Calculated properties

1. low-density non-crystalline InGaZnO4 (mass density 5.24 g/cm³), O vacancy (charge +1; the missing O was bonded to 2 Ga and 1 Zn; nearest metals Ga at 1.8 Å, Ga at 1.8 Å, Zn at 2.2 Å, Ga at 3.2 Å and In at 3.4 Å): r2SCAN meta-GGA (remark: not checked against measurements; a learned potential made the glass; this form is never the stable one in HSE06) In, Ga and H hyperfine-induced ESR width (SD of the full spectrum about its centre) 43.7 mT, standard deviation of the complete electron paramagnetic resonance line shape from hyperfine coupling to all indium, gallium and hydrogen nuclei but the single largest contributor 27.4 mT, spin participation ratio (as a fraction of a cell of about 170 atoms) 0.059